When Sc2O3 (Ia-3) is measured, the shear modulus is 90 GPa (cubic, 293 K) and the Young's modulus is 220 GPa (cubic, 293 K). When C-type Sc<sub>2</sub>O<sub>3</sub> is calculated with r2SCAN+rVV10, the shear modulus is 87 GPa and the elastic modulus (E) is 226 GPa.